Computed values

formula  case  method  remark  smallest bond length between Ru of the adsorbate and Al of the surface [Å]  shortest ruthenium-ruthenium bond from adsorbate to surface [Å]  smallest bond length between O of the adsorbate and Al of the surface [Å]  smallest bond length between O of the adsorbate and Ru of the surface [Å]  max. Ru-O bond length (adsorbate) [Å]
RuO$_{4}$/RuAl(100) (Al termination, CH$_{3}$ precoverage 6.5 nm⁻²)  A = 1.07 nm²  rev-vdW-DF2  the surface itself rearranges; the layer rearranges into a higher form than its reference, and a lower one may exist  2.41  2.57  1.82  2.16  2.15